Calculated properties

Calculations on RbCu$_2$TaSe$_4$ [Ama2] with r2SCAN+rVV10 yield a net spin moment of 0.00 Bohr magnetons per atom.